[DFT-r2SCAN] 9R hexagonal perovskite CsCoF3: site magnetic moment (max.) = 2.62 μ_B, magnetization = 0.00 T, FM stabilisation energy against the most favourable competing order = -15 meV per magnetic atom
[DFT-r2SCAN] Zr2Ni2Sn [P4/mbm], no spin: incompressibility = 146 GPa
[DFT-r2SCAN] AuMo2S4Br [Pmm2]: density ρ = 5.59 g/cm3, energy above the convex hull of competing phases = 20 meV atom⁻¹, cohesive energy of the solid = 4.23 eV atom⁻¹
[r²SCAN+U] CeIr4Os3O12 [P-1]: calculated band-gap energy = 0.09 eV
[DFT-PBE] LaPSe [Pnma]: volume per atom = 24.3 Å^3/atom
[DFT-r2SCAN] calcite-type AlBO3: high-frequency dielectric constant ε∞ (r2SCAN) = 3.03
[DFT-r2SCAN] ThIrPd [I4/mmm]: energy above the convex hull of competing phases = 12 meV atom⁻¹, electronic density of states at the Fermi level N(EF) = 0.33 per eV per atom
[DFT-r2SCAN] CuCoCr4S8 [F-43m]: E_f = -0.91 eV atom⁻¹
[DFT-PBE] LaCu3Fe4O12 [Im-3]: net magnetization = 0.55 μB per atom
[r²SCAN+U] CrGe2O6 [Amm2] (remark: the magnetic order is undecided): net magnetization = 0.22 μB per atom
[DFT-PBE] NiPt(BO3)2 [R-3]: calculated band-gap energy = 1.25 eV
[r²SCAN+U] Na3Ni2CoO6 [C2/m] (remark: the magnetic order is undecided): net magnetization = 0.00 μB per atom